1. amorphous InGaZnO₄, O atom (bonded to 2 In and 2 Zn; 3.68 Å from the defect) at an O vacancy holding one H (charge -1; as H on metal; the missing O was bonded to 3 In and 1 Zn; nearest metals Zn at 1.5 Å, Zn at 1.7 Å, Zn at 1.8 Å, Zn at 2.4 Å and Zn at 3.2 Å): LAK on r²SCAN geometries (remark: such values missed their lab check; a learned potential made the glass; metals trap two of the electrons, and in HSE06 such forms are almost never as stable as charge +1; includes a lasting rearrangement of the glass) quadrupole coupling C_Q of ¹⁷O 2.58 MHz